| crystal | symmetry | case | theory | remark | result |
|---|---|---|---|---|---|
| AgInSiSe₄ | I-4 | - | PET-OMAD-S (machine-learned potential) | - | shear modulus (Hill average) 19.74 GPa; Young's modulus (Hill average) 49.68 GPa; elastic constant C11 51.23 GPa; elastic constant C12 28.04 GPa; elastic constant C13 25.04 GPa; elastic constant C33 49.57 GPa |
| In3Ga4PAs6 | R3m | - | PET-OMat-S (machine-learned potential) | - | shear modulus (Hill average) 30.35 GPa; Young's modulus (Hill average) 76.71 GPa; elastic constant C11 97.53 GPa; elastic constant C12 33.59 GPa; elastic constant C13 28.17 GPa; elastic constant C33 112.3 GPa |
| Pt₂NiAgCo₈ | P2/m | - | EAM (force field) | - | shear modulus (Hill average) 53.00 GPa; Young's modulus (Hill average) 144.8 GPa; Poisson's ratio (Hill average) 0.366; longitudinal speed of sound in a polycrystal 4.629 km/s; transverse speed of sound in a polycrystal 2.125 km/s; elastic Debye temperature 310.3 K |
| Nb₅CrMn₆ | Immm | - | MACE-MPA-0 (machine-learned potential) | - | shear modulus (Hill average) 70.46 GPa; Young's modulus (Hill average) 190.1 GPa; Poisson's ratio (Hill average) 0.349; longitudinal speed of sound in a polycrystal 6.038 km/s; transverse speed of sound in a polycrystal 2.909 km/s; elastic Debye temperature 403.4 K |
| Zr₂PdAg₃Al₂ | P3m1 | - | MACE-MPA-0 (machine-learned potential) | - | shear modulus (Hill average) 47.79 GPa; Young's modulus (Hill average) 125.7 GPa; elastic constant C11 177.4 GPa; elastic constant C12 97.97 GPa; elastic constant C13 63.13 GPa; elastic constant C33 216.7 GPa |
| Mo3Si5Ge | C2 | - | PET-MAD-S 1.6 (machine-learned potential) | - | shear modulus (Hill average) 139.1 GPa; Young's modulus (Hill average) 331.1 GPa; Poisson's ratio (Hill average) 0.190; longitudinal speed of sound in a polycrystal 7.301 km/s; transverse speed of sound in a polycrystal 4.516 km/s; elastic Debye temperature 622.0 K |
| ZrTaPd₈ | Cmmm | - | MACE-MPA-0 (machine-learned potential) | - | shear modulus (Hill average) 48.26 GPa; Young's modulus (Hill average) 131.3 GPa; Poisson's ratio (Hill average) 0.360; longitudinal speed of sound in a polycrystal 4.386 km/s; transverse speed of sound in a polycrystal 2.050 km/s; elastic Debye temperature 271.3 K |
| MgZnGe | P6₃/mmc | - | PET-OMAD-S (machine-learned potential) | - | shear modulus (Hill average) 31.41 GPa; Young's modulus (Hill average) 79.65 GPa; elastic constant C11 141.7 GPa; elastic constant C12 73.80 GPa; elastic constant C13 14.25 GPa; elastic constant C33 76.70 GPa |
| Ti₇Sn | I4/mmm | lattice fixed to that of V₇Sn | MACE-MPA-0 (machine-learned potential) | - | shear modulus (Hill average) 48.97 GPa; Young's modulus (Hill average) 137.1 GPa; elastic constant C11 302.6 GPa; elastic constant C12 177.5 GPa; elastic constant C13 212.5 GPa; elastic constant C33 249.6 GPa |
| K₂CdGe | Cmcm | - | SevenNet-0 (machine-learned potential) | - | shear modulus (Hill average) 7.20 GPa; Young's modulus (Hill average) 18.40 GPa; Poisson's ratio (Hill average) 0.278; longitudinal speed of sound in a polycrystal 2.716 km/s; transverse speed of sound in a polycrystal 1.505 km/s; elastic Debye temperature 153.5 K |
| ordered Cs₀.₇₅Rb₀.₂₅I | Im-3m | - | PET-MAD-S 1.6 (machine-learned potential) | - | shear modulus (Hill average) 8.02 GPa; Young's modulus (Hill average) 19.73 GPa; elastic constant C11 26.28 GPa; elastic constant C12 5.12 GPa; elastic constant C44 6.66 GPa; Poisson's ratio (Hill average) 0.230 |
| Ce₃ZnN | P4/mmm | - | SevenNet-0 (machine-learned potential) | doubtful: it relaxed to a cell whose proportions differ from the given one's by over 8% | shear modulus (Hill average) 33.25 GPa; Young's modulus (Hill average) 85.66 GPa; elastic constant C11 99.24 GPa; elastic constant C12 57.63 GPa; elastic constant C13 41.86 GPa; elastic constant C33 125.5 GPa |